DFT results

zinc diarsenide (ZnAs₂) (space group Pna2₁, no. 33), (301) surface
functional: r²SCAN
remark: may be polar
surface energy: 0.60 J/m2

Sr₄PbTe₅ (space group R3̄m, no. 166)
functional: r²SCAN+rVV10
shear modulus: 23 GPa
Young's modulus: 58 GPa